Calculated properties

* Ti2SiGeO8 [I-4m2, #119]: SevenNet-l3i5+D3(BJ) (machine-learned potential) (remark: without LO-TO splitting) top optical phonon 956 cm⁻¹
* WFe2Pt [I-4m2, #119]: DFT-LDA (remark: without LO-TO splitting) top optical phonon 258 cm⁻¹